Calculated properties

Calculations on Cs2CdGeCl6 [Fm-3m] with DFT-PBEsol yield an atomic volume of 28 A^3/atom.

With DFT-HSE06, we obtain for tetragonal KN3 [I4/mcm] (-1% uniaxial strain along [100]) a computed lowest direct band-gap energy E_dir of 5.556 eV.